Mn2AlTe4 [I-4] by r2SCAN → formation energy per atom -0.47 eV per atom
Ba25Sr24Zn26 [P2/m], no spin by r2SCAN → formation energy per atom -0.12 eV per atom